Simulation summary

Compound; System; Theory; Remark; Length of the new Mg-N bond in the product [Å]
otherwise bare In0.25Ga0.75N(10-10); "reaction Mg(C5H5)2(g) + NH2* → NH(MgC5H5)* + C5H6(g) (exchange with a surface group; the two bonds swap partners) at a surface Ga atom, a neighbouring N bears H, 1.39 nm² cell"; r2SCAN+rVV10; one random arrangement of the alloy; 2.03